{"compound": "Ge-H bond cleavage of cluster GeH2(GeH3)-H (Ge model) by OH⁻(aq) with N(CH3)4⁺(aq)", "system": "with 3 extra waters treated explicitly, 1 mol L⁻¹ preassembled etchant, direct pathway involving no adduct", "method": "LC-ωPBE-D3(BJ)/SMD//B3LYP-D4", "remark": "this method missed its lab check; the change with temperature is unreliable; rough, as its top isn't a saddle; ωB97M-V's barriers for Ge and SiGe are far above those from measured etch rates", "log₁₀(k_TST/s⁻¹) per bond (80 °C, [preassociated etchant] = 1 M)": -5.6}
{"compound": "oxidation of the Ge–Si bond in the SiGe cluster model GeH2(SiH3)-SiH3 by H2O2 in aqueous solution", "system": "1 explicit waters beyond the reactants, c(etchant) = 1 mol/L, multistep oxidation", "method": "ωB97M-V/C-PCM//B3LYP-D4", "remark": "this method missed its lab check; the change with temperature is unreliable; ωB97M-V's barriers for Ge and SiGe are far above those from measured etch rates", "common logarithm of the transition-state theory (TST) rate per bond per second in 1 molar etchant at 80 °C": -10.9}
{"compound": "the aqueous cleavage of the Ge-H bond of GeH3-H by F⁻ with NH4⁺", "system": "3 further explicit waters, etchant at 1 mol/L, its parts already together, direct path with no adduct", "method": "ωB97M-V/C-PCM//B3LYP-D4", "remark": "this method missed its lab check; the change with temperature is unreliable; ωB97M-V's barriers for Ge and SiGe are far above those from measured etch rates", "log₁₀(k_TST/s⁻¹) per bond (80 °C, [preassociated etchant] = 1 M)": -10.4}
{"compound": "Si(NH2)3-NH2 + H3O⁺ acid hydrolysis reaction in water (Si–N cleavage, silicon nitride cluster model)", "system": "4 additional explicit H₂O, etchant at 1 mol L⁻¹, associative reaction path", "method": "r2SCAN-D4/SMD//B3LYP-D4", "remark": "this method missed its lab check; the change with temperature is unreliable; ωB97M-V's Si-N barriers are far below those from measured etch rates", "common logarithm of the transition-state theory (TST) rate per bond per second in 1 molar etchant at 80 °C": 6.9, "common logarithm of the transition-state theory (TST) rate per bond per second in 1 molar etchant at 160 °C": 8.4}
{"compound": "the aqueous cleavage of the Si-N bond of SiCl(OH)2-NHSiH3 (a cluster model of nitride with leftover Cl) by F⁻", "system": "3 further explicit waters, etchant at 1 mol/L, associative path", "method": "r2SCAN-D4/SMD//B3LYP-D4", "remark": "this method missed its lab check; the change with temperature is unreliable; ωB97M-V's Si-N barriers are far below those from measured etch rates", "common logarithm of the transition-state theory (TST) rate per bond per second in 1 molar etchant at 80 °C": 3.4}
{"compound": "B–O bond scission by F⁻(aq) in the B(OH)2–OSi(OH)3 cluster model of borosilicate glass", "system": "2 additional explicit H₂O, etchant at 1 mol L⁻¹, associative reaction path", "method": "PBE0-D3(BJ)/SMD//B3LYP-D4", "remark": "this method missed its lab check; the change with temperature is unreliable", "common logarithm of the transition-state theory (TST) rate per bond per second in 1 molar etchant at 80 °C": 1.8}
{"compound": "H2O2-mediated Si–O bond scission in the SiO2 model cluster SiF3-OSiH3 in water without cleavage of the etchant's O–O bond", "system": "3 additional explicit H₂O, etchant at 1 mol L⁻¹, associative reaction path", "method": "r2SCAN-D4/SMD//B3LYP-D4", "remark": "this method missed its lab check; the change with temperature is unreliable", "common logarithm of the transition-state theory (TST) rate per bond per second in 1 molar etchant at 80 °C": 3.8}
{"compound": "oxidation by aqueous ClO⁻ of the Si-Si back bond of SiH-Si at a corner of an H-capped Si10 cluster ((111) model)", "system": "3 additional explicit water molecules, 1 M etchant, stepwise oxidation", "method": "r2SCAN-D4/SMD//B3LYP-D4", "remark": "this method missed its lab check; the change with temperature is unreliable; only the oxidant's O transfer was searched, and its Cl transfer may be much faster", "common logarithm of the transition-state theory (TST) rate per bond per second in 1 molar etchant at 80 °C": 4.9}